{"formula": "zinc-blende GaAs", "sg": "F-43m", "case": "Sn on Ga's site next to a vacancy of As, net spin 1 μB at charge +1 and 0 μB at charge 0, in a metastable form at charge +1", "xc": "HSE06", "remark": "one charge is never the lowest (negative U)", "(0/+) level relative to the valence band maximum [eV]": 0.41, "(0/+) level's depth below the conduction band minimum [eV]": 0.94}
{"formula": "amorphous LaAlO3 with one added Sn atom", "case": "most stable site in each amorphous cell, cell-averaged", "xc": "r2SCAN+rVV10 on r2SCAN geometries", "remark": "not checked against measurements; a learned potential made the glass", "(2+/4+) level relative to the valence band maximum [eV]": 1.57, "(0/2+) level relative to the valence band maximum [eV]": 2.87}
{"formula": "freestanding 1T-SnS2 monolayer with one Co adatom", "xc": "r2SCAN+rVV10", "remark": "at one charge the adatom has sunk in, nearly as a split interstitial; such values missed their lab check", "(+/2+) level relative to the valence band maximum [eV]": -0.50, "(+/2+) level's depth below the conduction band minimum [eV]": 2.46, "Fermi-level position of the +2/+1 charge-state transition, with the vacuum level as zero [eV]": -7.62}
{"formula": "alpha-quartz SiO2", "sg": "P3221", "case": "Zr on Si's site next to Zr on Si's site, net spin 0 μB at charge 0 and 1 μB at charge -1, in a metastable form at charge 0", "xc": "HSE06", "remark": "the same atoms are lower as another defect; the pair isn't bound at some charges", "(-/0) level relative to the valence band maximum [eV]": 6.90, "(-/0) level's depth below the conduction band minimum [eV]": 0.92}
{"formula": "baddeleyite-type hafnium oxide", "case": "Mg–vacancy complex (Mg_Hf–V_O), at the O site with 3 Hf neighbors (average distance 2.08 Å), spin moment 1 μB in the +1 charge state and 0 μB in the 0 charge state", "xc": "HISS", "remark": "one charge is never the lowest (negative U); this method missed its lab check", "(0/+) level relative to the valence band maximum [eV]": 1.28, "(0/+) level's depth below the conduction band minimum [eV]": 5.29}
{"formula": "beta-Si3N4", "sg": "P63/m", "case": "Si on N's site next to interstitial H, on the N site with 3 Si neighbours at a mean 1.74 Å, net spin 0 μB at charge 0 and 1 μB at charge -1", "xc": "HISS", "remark": "one charge is never the lowest (negative U); this method missed its lab check", "(-/0) level relative to the valence band maximum [eV]": 5.74, "(-/0) level's depth below the conduction band minimum [eV]": 0.88}
{"formula": "1T-HfS2", "sg": "P-3m1", "case": "Ag on Hf's site", "xc": "G₀W₀@r2SCAN + r2SCAN+rVV10 relaxation energies", "remark": "less sure for a partly filled d or f shell; a lower state may be missing; not converged with the cell's size; not checked against measurements", "(2-/-) level relative to the valence band maximum [eV]": 0.97}
{"formula": "O_i defect in amorphous In-Ga-Zn oxide, cation ratio In:Ga:Zn = 4:1:1", "case": "at a site where it rests at charge 0 as a peroxide ion, with O bonded to In at 2.32 Å, In at 2.35 Å, Zn at 2.49 Å, and O bonded to In at 2.24 Å, In at 2.27 Å, In at 2.62 Å", "xc": "r2SCAN", "remark": "a learned potential made the glass; not checked against measurements, and a related check on crystals missed; one site in one model; includes a lasting rearrangement of the glass", "(2-/0) level relative to the valence band maximum [eV]": 0.82}
{"formula": "extra Ir atom in hydrogenated amorphous silicon carbide (SiC:H) with 42% H", "case": "most stable site in each amorphous cell, cell-averaged", "xc": "HSE06 on r2SCAN geometries", "remark": "not checked against measurements; the glass is a bond-switching model; charge or spin leaves the guest in some cells", "(0/+) level relative to the valence band maximum [eV]": 1.02, "(-/0) level relative to the valence band maximum [eV]": 1.75}
{"formula": "ordered ZnSe0.25S0.75", "sg": "P-43m, #215", "case": "C-for-Se substitution (C_Se), chemically ordered alloy", "xc": "HSE06", "remark": "the host's gap may be too narrow", "(2+/3+) level relative to the valence band maximum [eV]": 0.46, "(2+/3+) level's depth below the conduction band minimum [eV]": 2.57, "(0/2+) level relative to the valence band maximum [eV]": 0.49, "(0/2+) level's depth below the conduction band minimum [eV]": 2.54, "(-/0) level relative to the valence band maximum [eV]": 0.82, "(-/0) level's depth below the conduction band minimum [eV]": 2.22}
{"formula": "zinc-blende ZnSe", "sg": "F-43m, #216", "case": "H interstitial defect (H_i), spin magnetic moments of 0 and 1 μB in charge states +1 and 0, respectively", "xc": "HISS", "remark": "one charge is never the lowest (negative U); this method missed its lab check", "(0/+) level relative to the valence band maximum [eV]": 2.51, "(0/+) level's depth below the conduction band minimum [eV]": 0.35}
{"formula": "hafnon (hafnium silicate)", "case": "Gd-for-Si substitution (Gd_Si)", "xc": "HSE06", "remark": "the host's gap may be too narrow; not checked against measurements; 4f levels left out", "(+/2+) level relative to the valence band maximum [eV]": 1.29, "(+/2+) level's depth below the conduction band minimum [eV]": 5.96}
{"formula": "Mn on Mo's site beside an adatom of H in free-standing monolayer 2H-MoTe2", "xc": "r2SCAN+rVV10", "remark": "the same atoms are lower as another defect; such values missed their lab check", "(2-/-) level relative to the valence band maximum [eV]": 1.72, "(2-/-) level's depth below the conduction band minimum [eV]": -0.55, "Fermi-level position of the -1/-2 charge-state transition, with the vacuum level as zero [eV]": -3.36}
{"formula": "4H-SiC", "sg": "P63mc", "case": "Al on Si's site next to a vacancy of C, on the hexagonal site of C and the quasi-cubic site of Si, net spin 1 μB at charge 0 and 0 μB at charge -1", "xc": "HISS", "remark": "the spin is unsure; this method missed its lab check", "(-/0) level relative to the valence band maximum [eV]": 2.84, "(-/0) level's depth below the conduction band minimum [eV]": 0.84}
{"formula": "diamond cubic silicon", "case": "In–Ni complex (In_Si–Ni_i), minimum-energy configuration at every charge state", "xc": "HSE06", "(0/+) level relative to the valence band maximum [eV]": 0.12, "pressure coefficient of the (+1/0) transition level relative to the valence band maximum [meV/GPa]": 3, "rate of change with pressure of E_C − E_T for the (+1/0) level [meV/GPa]": -20}
{"formula": "wurtzite BeO", "sg": "P63mc", "case": "vacancy of Be next to a vacancy of Be, in its lowest form at each charge", "xc": "DD-r2SCAN", "remark": "the spin is unsure; not checked against measurements", "(2-/-) level relative to the valence band maximum [eV]": 3.68, "pressure coefficient of the (-1/-2) transition level relative to the valence band maximum [meV/GPa]": 10, "rate of change with pressure of E_C − E_T for the (-1/-2) level [meV/GPa]": 41}
{"formula": "Si2CN4", "sg": "Aea2", "case": "Ir on C's site", "xc": "G₀W₀@r2SCAN + r2SCAN relaxation energies", "remark": "spin-orbit coupling matters here, and is left out; less sure for a partly filled d or f shell; a charge may not be stable; the carriers may be the host's own; the host's gap may be too narrow; not converged with the cell's size; not checked against measurements", "(+/2+) level relative to the valence band maximum [eV]": 0.23}
{"formula": "rhombohedral YOF", "sg": "R-3m", "case": "Cd on Y's site", "xc": "r2SCAN with HSE06 band edges", "remark": "a charge may not be stable; the host's gap may be too narrow; the carriers probably lie mostly on the host's atoms; this method missed its lab check", "(-/0) level relative to the valence band maximum [eV]": 1.24, "(-/0) level's depth below the conduction band minimum [eV]": 5.40}
{"formula": "F adatom on freestanding monolayer 2H-WSe2 under 4% biaxial tensile strain", "xc": "dielectric-dependent range-separated hybrid r2SCAN", "remark": "the same atoms are lower as another defect; such values missed their lab check", "(0/+) level relative to the valence band maximum [eV]": 0.60, "(0/+) level's depth below the conduction band minimum [eV]": 1.35, "Fermi-level position of the +1/0 charge-state transition, with the vacuum level as zero [eV]": -5.24}
{"formula": "A-lanthanum oxide", "case": "Cu-for-La substitution (Cu_La), spin magnetic moments of 1 and 0 μB in charge states -1 and -2, respectively", "xc": "r2SCAN", "remark": "it has rearranged away from the named sites; this method missed its lab check", "(2-/-) level relative to the valence band maximum [eV]": 1.84, "(2-/-) level's depth below the conduction band minimum [eV]": 2.39}
{"formula": "sapphire (alumina)", "case": "Ge–Si complex (Ge_Al–Si_Al), minimum-energy configuration at every charge state", "xc": "r2SCAN", "remark": "the pair may not be bound; its two charges lie on unlike sites or axes; not checked against measurements", "(0/2+) level relative to the valence band maximum [eV]": 4.32, "pressure coefficient of the (+2/0) transition level relative to the valence band maximum [meV/GPa]": 26, "rate of change with pressure of E_C − E_T for the (+2/0) level [meV/GPa]": 23}
{"formula": "vanadium on In's site in free-standing monolayer InSe", "xc": "dielectric-dependent range-separated hybrid r2SCAN", "remark": "such values missed their lab check", "(0/+) level relative to the valence band maximum [eV]": 0.46, "(0/+) level's depth below the conduction band minimum [eV]": 2.71, "Fermi-level position of the +1/0 charge-state transition, with the vacuum level as zero [eV]": -6.48, "(-/0) level relative to the valence band maximum [eV]": 2.29, "(-/0) level's depth below the conduction band minimum [eV]": 0.88, "Fermi-level position of the 0/-1 charge-state transition, with the vacuum level as zero [eV]": -4.65}
{"formula": "MgZn7Se8", "sg": "F-43m", "case": "interstitial Fe, an ordered alloy", "xc": "DD-RSH-CAM", "remark": "a lower state may be missing; less sure for a partly filled d or f shell; this method missed its lab check", "(+/2+) level relative to the valence band maximum [eV]": 2.41, "(+/2+) level's depth below the conduction band minimum [eV]": 0.79}
{"formula": "cassiterite (tin dioxide)", "case": "Cu-for-Sn substitution (Cu_Sn), spin magnetic moments of 3 and 2 μB in charge states 0 and -1, respectively", "xc": "r2SCAN", "remark": "the spin is unsure; this method missed its lab check", "(-/0) level relative to the valence band maximum [eV]": 0.19, "(-/0) level's depth below the conduction band minimum [eV]": 1.58}
{"formula": "B1 magnesium oxide", "case": "B–Sc complex (B_Mg–Sc_Mg), minimum-energy configuration at every charge state", "xc": "HSE06", "remark": "not checked against measurements", "(0/+) level relative to the valence band maximum [eV]": 5.77, "pressure coefficient of the (+1/0) transition level relative to the valence band maximum [meV/GPa]": 32, "rate of change with pressure of E_C − E_T for the (+1/0) level [meV/GPa]": 32}
{"formula": "rutile titanium dioxide", "case": "N interstitial defect (N_i)", "xc": "DD-RSH-CAM", "remark": "a lower state may be missing; a charge may not be stable; this method missed its lab check", "(-/3+) level relative to the valence band maximum [eV]": 2.57, "(-/3+) level's depth below the conduction band minimum [eV]": 1.55}
{"formula": "2H-aluminum nitride", "case": "As-for-Al substitution (As_Al), spin magnetic moments of 1 and 0 μB in charge states -1 and -2, respectively", "xc": "HISS", "remark": "one charge is never the lowest (negative U); this method missed its lab check", "(2-/-) level relative to the valence band maximum [eV]": 4.96, "(2-/-) level's depth below the conduction band minimum [eV]": 1.66}
{"formula": "wurtzite InN", "sg": "P63mc", "case": "Re on In's site", "xc": "r2SCAN with HSE06 band edges + a hydrogenic model with r2SCAN's band mass", "remark": "an unsure finite-size correction; spin-orbit coupling matters here, and is left out; less sure for a partly filled d or f shell; this method missed its lab check", "(0/+) level relative to the valence band maximum [eV]": 0.67, "(0/+) level's depth below the conduction band minimum [eV]": 0.01}
{"formula": "amorphous La2O3 with one added Bi atom", "case": "most stable site in each amorphous cell, cell-averaged", "xc": "r2SCAN", "remark": "not checked against measurements; a learned potential made the glass; charge or spin leaves the guest in some cells; a charge between them is left out, as it didn't stay on the guest", "(3+/5+) level relative to the valence band maximum [eV]": 0.28}
{"formula": "ceria (CeO2)", "case": "Se-for-O substitution (Se_O)", "xc": "r2SCAN with HSE06 band edges", "remark": "r2SCAN misplaces the host's 4f levels; an unsure finite-size correction; the host's gap may be too narrow", "(0/6+) level relative to the valence band maximum [eV]": 1.91, "(0/6+) level's depth below the conduction band minimum [eV]": 1.71}
{"formula": "O_i defect in amorphous In-Ga-Zn oxide, cation ratio In:Ga:Zn = 3:2:1", "case": "at a site where it rests at charge 0 as a peroxide ion, with O bonded to Ga at 1.89 Å, Ga at 2.06 Å, and O bonded to Ga at 2.08 Å, In at 2.15 Å, In at 2.34 Å", "xc": "HSE06", "remark": "a learned potential made the glass; not checked against measurements, and a related check on crystals missed; one site in one model", "(2-/0) level relative to the valence band maximum [eV]": 1.63}
{"formula": "c-indium oxide", "case": "indium–oxygen divacancy (V_In–V_O), at the In site with 6 O neighbors (average distance 2.19 Å), spin moment 2 μB in the +3 charge state and 1 μB in the +2 charge state", "xc": "r2SCAN", "remark": "the same atoms are lower as another defect; one charge would lose its carrier to a band; the host itself traps this carrier about as well; this method missed its lab check", "(2+/3+) level relative to the valence band maximum [eV]": -0.30, "(2+/3+) level's depth below the conduction band minimum [eV]": 1.96}